DFT results

| formula | symmetry | system | theory | remark | result |
|---|---|---|---|---|---|
| ZrMo2O8 | C2/m | interstitial Zr, in the growth that favours it most | r²SCAN+rVV10 with HSE06 band edges | - | defect formation energy at the valence band maximum (q = +4) -7.88 eV; defect formation energy at the valence band maximum (q = +3) -5.00 eV; defect formation energy at the valence band maximum (q = +1) 1.77 eV |
| actinium chloride (AcCl3) | P63/m | dysprosium substituting for actinium (Dy_Ac), growth conditions most conducive to defect formation | r²SCAN+rVV10 with HSE06 band edges | - | defect formation energy at the valence band maximum (q = +4) -0.09 eV; defect formation energy at the valence band maximum (q = +3) -0.08 eV; defect formation energy at the valence band maximum (q = +2) -0.20 eV; defect formation energy at the valence band maximum (q = +1) -0.63 eV; defect formation energy at the valence band maximum (q = 0) 0.42 eV; defect formation energy at the valence band maximum (q = -1) 6.65 eV |
| Zn3CdSe4 | Amm2 | lithium substituting for cadmium (Li_Cd), growth conditions most conducive to defect formation | r²SCAN+rVV10 with HSE06 band edges | - | defect formation energy at the valence band maximum (q = +1) 1.24 eV; defect formation energy at the valence band maximum (q = 0) 0.90 eV; defect formation energy at the valence band maximum (q = -1) 0.96 eV |
| Ag2O3 | Fdd2 | F on O's site, site 8a at 0 0 0.09, in equilibrium with the phases into which the crystal would decompose | r²SCAN with HSE06 band edges | further charges may be stable | defect formation energy at the valence band maximum (q = +1) -1.14 eV; defect formation energy at the valence band maximum (q = 0) 0.32 eV |